## ZnVO3 in Cmcm, (010) surface, ending in O over ZnV
r2SCAN+U results
out-of-plane displacement of outer oxygen atoms (positive away from the slab centre): -0.02 Å

## cubic CoSbS(2 1 0) in P2₁3, Co termination above Sb₂S₂
DFT (r2SCAN) results
out-of-plane displacement of outer cobalt atoms (positive away from the slab centre): -1.28 Å

## monoclinic MgCrO₄(1 1 0) in C2/m, half a layer of O termination above half a layer of O and Cr
DFT (r2SCAN) results
out-of-plane displacement of outer oxygen atoms (positive away from the slab centre): 0.04 Å

## tetragonal Sr₂MnGe₂O₇(1 0 0) in P-42₁m, O termination above Sr
r2SCAN+U results
out-of-plane displacement of outer oxygen atoms (positive away from the slab centre): -0.37 Å